alpha-quartz germanium dioxide in P3121, Si–Y defect pair (Si_Ge–Y_Ge), charge 0, spin 1/2, about C1 symmetry, nucleus: Ge with 4 O at 1.73 to 1.80 Å, 1.8 Å from the atom with the most spin by HSE06 (remark: a lower, rearranged state exists) => nuclear quadrupole coupling constant CQ of ⁷³Ge -18.8 MHz, asymmetry parameter η 0.71, net unpaired spin inside the atomic Voronoi polyhedron -0.008 electrons, s-orbital spin population in the atom's PAW sphere -0.006 electrons, p-orbital spin population in the atom's PAW sphere -0.014 electrons, d-projected spin magnetization within the atom's PAW sphere 0.006 electrons